First-principles data

At the PET-MAD (a learned potential) level, Ga hopping along Si³⁺-O-Si⁴⁺ at a Si(001)/SiO2 interface, model A (across 5: Si-O-Si 134°) shows an E_final − E_initial for the jump of 3.15 eV and an activation barrier Ea for the diffusion jump of 3.25 eV.
According to PET-MAD (a learned potential), Ca (q = +2) diffusing via the O-Si⁴⁺-O path in amorphous SiO2 (model A, site 5, Si-O-Si bond angles of 119° and 156°) has a formation energy (references: atom in bulk crystalline Si, host with the same charge) of -1.78 eV and an E_final − E_initial for the jump of -2.99 eV.
According to PET-MAD (a learned potential, unrelaxed), a substitutional antimony impurity at the amorphous-Co0.50Si0.50-on-Si contact (sample 2, atomic plane 1, Si site 3, first shell of 4 Co and 2 Si) has an E_seg (bulk → site) of -0.579 eV.
At the PET-MAD (a learned potential) level, Ir Σ9(221) GB (form II) shows a grain boundary energy of 1.38 J m-2 and an excess volume of 0.400 Å.